DFT results

[r2SCAN+rVV10] bilayer of H-MoSTe (Te-Mo-S from the bottom) on H-MoSTe (S-Mo-Te from the bottom) in AbA BcB stacking, registry given bottom first, anions in caps (remark: not checked against measurements): transferred electron density Δn (bottom layer → top layer) = 0.44 ×10¹² cm⁻²